First-principles data

- diamond-cubic germanium, carbon–vacancy complex (C_Ge–V_Ge), at the measured lattice, charge -3, spin 1/2, about Cs symmetry, nucleus: Ge with 4 Ge at 2.44 to 2.48 Å, 3.55 Å from the atom with the most spin: r²SCAN on HSE06 geometries (remark: the isotropic part lacks core polarization) isotropic ⁷³Ge hyperfine coupling a -12.6 MHz, axial ⁷³Ge hyperfine coupling b (A∥ = a + 2b) -2.50 MHz
- zinc-blende Si0.5Ge0.5, substitutional manganese on the silicon site, an ordered alloy, charge -1, spin 2, about Cs symmetry, nucleus: Ge with 3 Si at 2.37 to 2.39 Å and 1 Mn at 2.52 Å, 2.52 Å from the atom with the most spin: DD-PBE0 on HSE06 geometries (remark: may be spin-contaminated; the isotropic part lacks core polarization) isotropic ⁷³Ge hyperfine coupling a 11.3 MHz, axial ⁷³Ge hyperfine coupling b (A∥ = a + 2b) 2.29 MHz
- rutile GeO2 (P42/mnm), Co on Ge's site, charge 0, spin 1/2, about D2h symmetry, nucleus: Ge with 6 O at 1.87 to 1.92 Å, 3.42 Å from the atom with the most spin, mean of 4 alike: DD-PBE0 on HSE06 geometries (remark: the isotropic part lacks core polarization) isotropic ⁷³Ge hyperfine coupling a -0.91 MHz, axial ⁷³Ge hyperfine coupling b (A∥ = a + 2b) -0.05 MHz